{"compound": "ScIn5Y2N8", "space_group": "Pm, no. 6", "method": "DFT-r2SCAN", "mixing enthalpy with respect to P21/m Sc3YN4 and P21/m In3YN4 [meV atom⁻¹]": 13.46}
{"compound": "Sc3In3Y2N8", "space_group": "Pm, no. 6", "method": "DFT-r2SCAN", "mixing enthalpy with respect to P21/m Sc3YN4 and P21/m In3YN4 [meV atom⁻¹]": 33.95}